Calculated properties

According to DFT (PBE), V2SrC2 [No. 99] (FM state) has a magnetic moment per atom of 0.10 μB per atom.
At the PET-OMAD-S+D3(BJ) (machine-learned potential) level, GeSi5C6 [P3m1] (on the lattice of SnSi5C6) shows a bulk modulus B_0 of 170 GPa.
At the DFT (PBEsol) level, Zn5MgO6 [No. 156] (+1% (0001) biaxial strain) shows a cell length a of 3.279 Å, a c of 15.43 Å, a ρ of 5.169 g cm⁻³, a ⟨d_NN⟩ of 1.981 Å, a smallest first-neighbour distance of magnesium of 1.971 Å and a longest Mg–X distance (X = first-shell neighbor) of 1.989 Å.
According to DFT (r2SCAN), Mo2S3Te [No. 164] (P3m1 ordering, 5% unlike pairs) (remark: doubtful: it includes the strain energy of another functional's geometry) has a total energy with respect to the P3m1 configuration with 14% unlike-atom pairs of 4.282 meV per atom.
At the PBE0@PBE level, Al2PAs [No. 216] shows a computed E_g (direct) of 2.743 eV.
At the DFT (PBE) level, a freestanding sheet of titanium(IV) selenide (at the lattice parameters of SnSe2) shows a CBM depth below vacuum of 5.43 eV.
According to DFT (PBE), TaTiC2 [No. 123] has a volume of 10.7 Å3/atom.
According to DFT (PBE), Ti2ZrHfO8 [No. 35] has a volume of 11.8 Å3/atom.
At the DFT (LDA) level, PtMnAs [No. 216] (treated as non-magnetic) (remark: doubtful) shows a DOS near E_F (about ±0.4 eV) of 2.350 states/eV per atom.
At the DFT (LDA) level, Al2AsSb [No. 156] shows a computed E_g (direct) of 0.206 eV.
At the DFT (PBE) level, TaTiSi2 [No. 6] shows a lowest zone-center optical phonon frequency (negative if imaginary) of -35.66 cm⁻¹.
At the DFT (PBE) level, 2H-CuYO2 (external pressure of 12 GPa) (remark: doubtful) shows a computed energy gap of 2.80 eV. In experiments on CuYO2 (phase not stated) at ambient pressure, the optical gap is 3.5 eV.